DFT results

Task: estimate the r²SCAN+rVV10 result for In2ZrSe3 (space group P21/m).
Answer: pressure coefficient of the band gap dE_g/dP -147 meV/GPa, computed bandgap volume deformation potential α_V 3.25 eV and modulus of hydrostatic compression 22.1 GPa

Task: estimate the DFT (r2SCAN) result for NdGeBO5 (space group P21/c) (remark: 4f levels left out).
Answer: pressure coefficient of the band gap dE_g/dP 55.5 meV/GPa, computed bandgap volume deformation potential α_V -7.63 eV, computed change in the smallest direct energy gap per unit volumetric strain -7.92 eV and modulus of hydrostatic compression 137 GPa

Task: estimate the DFT (r2SCAN) result for barium copper sulfur fluoride (BaCuSF) (space group P4/nmm, no. 129).
Answer: pressure coefficient of the band gap dE_g/dP -0.7 meV/GPa, computed bandgap volume deformation potential α_V 0.05 eV, computed change in the smallest direct energy gap per unit volumetric strain 0.05 eV and modulus of hydrostatic compression 66.8 GPa

Task: estimate the r²SCAN+rVV10 result for C10H12F2O2S (space group P21, no. 4).
Answer: pressure coefficient of the band gap dE_g/dP -132 meV/GPa, computed bandgap volume deformation potential α_V 1.65 eV, computed change in the smallest direct energy gap per unit volumetric strain 1.06 eV and modulus of hydrostatic compression 12.5 GPa

Task: estimate the DFT (r2SCAN) result for InAl3P4 (space group P-43m, no. 215).
Answer: pressure coefficient of the band gap dE_g/dP -13.9 meV/GPa, computed bandgap volume deformation potential α_V 1.18 eV, computed change in the smallest direct energy gap per unit volumetric strain 1.18 eV and modulus of hydrostatic compression 84.6 GPa

Q: What does r²SCAN+rVV10 give for MgAl2Se4 (space group I-42m, no. 121)?
A: The pressure coefficient of the band gap dE_g/dP is 88.7 meV/GPa, the computed bandgap volume deformation potential α_V is -3.73 eV, the computed change in the smallest direct energy gap per unit volumetric strain is -3.31 eV and the modulus of hydrostatic compression is 42.0 GPa.

Q: What does DFT (r2SCAN) give for Ba2CaF6 (space group Immm, no. 71)?
A: The pressure coefficient of the band gap dE_g/dP is 58.3 meV/GPa, the computed bandgap volume deformation potential α_V is -3.93 eV, the computed change in the smallest direct energy gap per unit volumetric strain is -3.74 eV and the modulus of hydrostatic compression is 67.5 GPa.

Task: estimate the r²SCAN+rVV10 result for Cu2HfSe3 (space group P21/m, no. 11).
Answer: pressure coefficient of the band gap dE_g/dP -31.2 meV/GPa, computed bandgap volume deformation potential α_V 0.81 eV, computed change in the smallest direct energy gap per unit volumetric strain 0.63 eV and modulus of hydrostatic compression 26.0 GPa

Task: estimate the r²SCAN+rVV10 result for PdSeS (space group P212121, no. 19).
Answer: pressure coefficient of the band gap dE_g/dP -185 meV/GPa, computed bandgap volume deformation potential α_V 6.17 eV, computed change in the smallest direct energy gap per unit volumetric strain 4.12 eV and modulus of hydrostatic compression 33.4 GPa

Q: What does r²SCAN+U give for FeSb3(PO4)6 (space group R3, no. 146)?
A: The pressure coefficient of the band gap dE_g/dP is 16.9 meV/GPa, the computed bandgap volume deformation potential α_V is -1.20 eV, the computed change in the smallest direct energy gap per unit volumetric strain is -3.09 eV, the normalized volume derivative of the magnetic moment, (V/M)(dM/dV) is 0.01 and the modulus of hydrostatic compression is 70.8 GPa.

Q: What does DFT (r2SCAN) give for CaYO(BO3) (space group Pnma)?
A: The pressure coefficient of the band gap dE_g/dP is 41.6 meV/GPa, the computed bandgap volume deformation potential α_V is -4.18 eV, the computed change in the smallest direct energy gap per unit volumetric strain is -4.18 eV and the modulus of hydrostatic compression is 100 GPa.

Q: What does DFT (r2SCAN) give for Ti6Ga2O (space group Fm-3m, no. 225)?
A: The pressure coefficient of the band gap dE_g/dP is -2.5 meV/GPa, the computed bandgap volume deformation potential α_V is 0.37 eV, the computed change in the smallest direct energy gap per unit volumetric strain is 0.28 eV and the modulus of hydrostatic compression is 146 GPa.

Q: What does r²SCAN+rVV10 give for MoSeS (space group P-3m1)?
A: The pressure coefficient of the band gap dE_g/dP is -121 meV/GPa, the computed bandgap volume deformation potential α_V is 4.20 eV, the computed change in the smallest direct energy gap per unit volumetric strain is -0.41 eV and the modulus of hydrostatic compression is 34.6 GPa.

Q: What does r²SCAN+rVV10 give for C4H11AuBIN2 (space group P-1, no. 2)?
A: The pressure coefficient of the band gap dE_g/dP is -235 meV/GPa, the computed bandgap volume deformation potential α_V is 2.38 eV, the computed change in the smallest direct energy gap per unit volumetric strain is 2.31 eV and the modulus of hydrostatic compression is 10.1 GPa.

Task: estimate the r²SCAN+U result for Ba3Fe2TiO9 (space group P-3m1).
Answer: pressure coefficient of the band gap dE_g/dP 26.4 meV/GPa, computed bandgap volume deformation potential α_V -3.64 eV, computed change in the smallest direct energy gap per unit volumetric strain -3.19 eV, normalized volume derivative of the magnetic moment, (V/M)(dM/dV) 0.29 and modulus of hydrostatic compression 138 GPa

Task: estimate the r²SCAN+U result for CaSc2MoO6 (space group P1, no. 1).
Answer: pressure coefficient of the band gap dE_g/dP -4.8 meV/GPa, computed bandgap volume deformation potential α_V 0.79 eV, computed change in the smallest direct energy gap per unit volumetric strain 0.72 eV, normalized volume derivative of the magnetic moment, (V/M)(dM/dV) 0.15 and modulus of hydrostatic compression 164 GPa